Calculations on the etch step (*O)2(*S)SiF + H2O(g) → (*O)2SiF(OH) + *SH (H2O breaking the Si-S back bond; S in place of one of the site's O neighbours) on α-cristobalite SiO2(101) at a single-silanol coverage of 4.9 groups/nm² (1.63 nm² cell) with r2SCAN+rVV10 yield an equilibrium length of the product's new Si-O bond of 1.64 Å and an equilibrium length of the product's new S-H bond of 1.34 Å.
Calculations on the etch step (*Si)2(*SiH)SiF + H2O(g) → (*Si)(*SiH)SiF(OH) + *SiH (H2O breaking the Si-Si back bond) on (2×1) Si(100) with H on every dimer atom, one each (1.18 nm² cell) with r2SCAN+rVV10 yield a d_Si-O (new bond, product) of 1.65 Å and a d_Si-H (new bond, product) of 1.49 Å.